First-principles data

An Al dopant on a Ge site in Cu2CdGeSeS3 in #8 (growth conditions most conducive to defect formation) was studied in r²SCAN with HSE06 band edges, where its charge-state 0 formation energy (E$_{F}$ at the VB maximum) equals 1.17 eV and its charge-state -1 formation energy (E$_{F}$ at the VB maximum) equals 1.23 eV.
Within r²SCAN+rVV10, germanium(II) oxide (GeO) in Pca2$_{1}$ is found to have a layer height h from lowest to highest nucleus of 2.31 Å, an interlayer d-spacing of the bulk of 5.27 Å and a shortest interatomic distance between layers of 3.75 Å.
Within r2SCAN, the (001) surface plane of lithium tantalum oxide Li$_{3}$Ta$_{12}$O$_{31}$ in Pm (terminated by O over LiTaO$_{2}$ and O) is found to have a vacuum work function of 5.0 eV.
The (11$\bar{2}$0) surface plane of lanthanum nickel aluminum sulfide La$_{3}$NiAlS$_{7}$ in P6$_{3}$ (terminated by La over La, from the bulk band edges) was studied in HSE06, where its electron affinity equals 1.7 eV.
Se on Ga's site in Ga2TeSe2 in I41md was studied in r²SCAN+rVV10 with HSE06 band edges (remark: further charges may be stable), where its free-to-bound emission linewidth at 300 K (electron capture in charge state 0) equals 0.38 eV.
B on Si's site next to Ti on Hf's site in HfSiO4 in I41/amd was studied in r2SCAN (remark: the host may rearrange around B_Si–Ti_Hf(+1); the host may rearrange around B_Si–Ti_Hf(+2)), where its (+/2+) charge transition level above the VBM equals -0.37 eV.
A zinc-on-magnesium substitution (ZnMg) in potassium magnesium hydride K$_{2}$MgH$_{4}$ in I4/mmm was studied in HSE06, where its (0/2+) charge transition level above the VBM equals 1.60 eV and its (0/2+) charge transition level below the CBM equals 2.92 eV.
Within r2SCAN, the (101) surface plane of neodymium rhodium silicide NdRhSi$_{3}$ in I4mm (terminated by Nd over Si and, on the other side, terminated by Si over Si and Rh) is found to have a mean specific surface energy of 1.42 J m⁻² and a half the trace of the mean surface stress tensor (tensile positive) of 1.4 N/m.